| Formula | Symmetry | System | Functional | Remark | Highest zone-center phonon frequency [cm-1] |
|---|---|---|---|---|---|
| Nb₅Mo | Cmmm, no. 65 | - | r2SCAN | without LO-TO splitting | 234 |
| Pb2MgSSe2 | Imm2 | +0.75% uniaxial strain along [100] | PBEsol | without LO-TO splitting | 215 |